| Formula | Space group | Theory | Remark | Result |
|---|---|---|---|---|
| HgTi2Zr2 | Cmmm | PET-OMat-S (machine-learned potential) | - | shear modulus (Hill average) 34.74 GPa; Young's modulus (Hill average) 92.33 GPa; Poisson's ratio (Hill average) 0.329; longitudinal speed of sound in a polycrystal 4.180 km/s; transverse speed of sound in a polycrystal 2.111 km/s; elastic Debye temperature 257.9 K |
| ordered Zr0.5Ti0.5Si0.75Ge0.25Te | C2 | PET-MAD-S 1.6 (machine-learned potential) | doubtful: it relaxed to a cell whose proportions differ from the given one's by over 8% | shear modulus (Hill average) 33.68 GPa; Young's modulus (Hill average) 80.35 GPa; highest zone-centre vibration of the computed cell 344.1 cm⁻¹; energy relative to the Fmm2 order -0.713 meV/atom; Poisson's ratio (Hill average) 0.193; longitudinal speed of sound in a polycrystal 3.848 km/s |